Sr7Si21N32 (Pm, monoclinic)
functional: r²SCAN
energy above competing phases: 31 meV/atom

YPb2Sn (Cmcm, orthorhombic)
functional: r²SCAN
energy above competing phases: 32 meV/atom
states at Fermi level: 0.44 per eV per atom

Cu2NiSi (I-4m2, tetragonal)
functional: r²SCAN
energy above competing phases: 70 meV/atom
states at Fermi level: 0.39 per eV per atom

Cu2MgTiTe4 (P-42m, tetragonal)
functional: r²SCAN+rVV10
energy above competing phases: 45 meV/atom

Tl3YF6 (P21/c, monoclinic)
functional: r²SCAN
remark: with spin-orbit coupling
energy above competing phases: 55 meV/atom

BaThSc2PtGeN (P4/nmm, tetragonal)
functional: r²SCAN
energy above competing phases: 38 meV/atom
states at Fermi level: 0.39 per eV per atom

Pb8Zr7TcO23F (P1, triclinic)
functional: r²SCAN
remark: with spin-orbit coupling
energy above competing phases: 78 meV/atom

V3AuC2 (P-3m1, trigonal)
functional: r²SCAN
remark: with spin-orbit coupling
energy above competing phases: 33 meV/atom

CdZn2Sn3N6 (I-42d, tetragonal)
functional: r²SCAN+rVV10
remark: with spin-orbit coupling
energy above competing phases: 52 meV/atom

Rh3Bi4 (C2/m, monoclinic)
functional: r²SCAN+rVV10
remark: with spin-orbit coupling
energy above competing phases: 41 meV/atom

BiGaO3 (Cmc21)
functional: r²SCAN
energy above competing phases: 57 meV/atom

TiPt2 (Immm, orthorhombic)
functional: r²SCAN
energy above competing phases: 43 meV/atom
states at Fermi level: 0.57 per eV per atom